Computed values

compound  space group  experiment  theory  result
LiBeP  P4/nmm  -  HSE06  electronic permittivity 7.45; lowest optical vibration at Γ 202 cm⁻¹; highest vibration at Γ, with the longitudinal shift 649 cm⁻¹
Cu2Te  Fm-3m  Cu2Te (hexagonal, P6/mmm): electronic permittivity 17  HSE06  electronic permittivity 12.85; lowest optical vibration at Γ 93 cm⁻¹; highest vibration at Γ, with the longitudinal shift 142 cm⁻¹
Cd3Te3O8Cl2  P21212  -  r2SCAN  electronic permittivity 4.46
Sm2Zr3F16  P422  -  r2SCAN  electronic permittivity 3.32; lowest optical vibration 44 cm⁻¹; highest vibration at Γ, with the longitudinal shift 617 cm⁻¹; largest principal refractive index 2.15; largest principal Born charge of Zr 6.34 e
TlCuZrS3  Cmcm  -  r2SCAN  electronic permittivity 9.36; lowest optical vibration 30 cm⁻¹; highest vibration at Γ, with the longitudinal shift 341 cm⁻¹; largest principal refractive index 3.23; mean Born charge of Tl 2.31 e
Na2TiO3  C2/m  -  HSE06  electronic permittivity 3.40; lowest optical vibration at Γ 103 cm⁻¹; highest vibration at Γ, with the longitudinal shift 857 cm⁻¹; static birefringence 6.33; lowest polar vibration 118 cm⁻¹
TiGeO4  P21212  -  r2SCAN  electronic permittivity 5.57; lowest optical vibration at Γ 166 cm⁻¹; highest vibration at Γ, with the longitudinal shift 819 cm⁻¹
AuScSe2  R-3m  -  r2SCAN  electronic permittivity 7.90